Within r2SCAN, As₄Hf₃Ti(112̄0) surface (#156) (9.3 Å thick) is found to have a surface energy of 1.54 J/m2.
Al₂NiTi(001) surface (#63) (12.5 Å thick) was studied in r2SCAN, where its calculated band gap equals 0.00 eV.
Within LDA, a substitutional tin impurity at the bismuth site (SnBi) (6-fold site) in BiSbTe₃ (#31) (on 1 of 8 sublattice sites) is found to have a calculated widest gap near the Fermi level of 0.286 eV and a calculated gap between filled and empty levels of 0.000 eV.
Within BEEF-vdW, a substitutional germanium impurity at the antimony site (GeSb) in NiPdSb (#216) (on 1 of 8 sublattice sites) is found to have a substitution energy of 0.46 eV.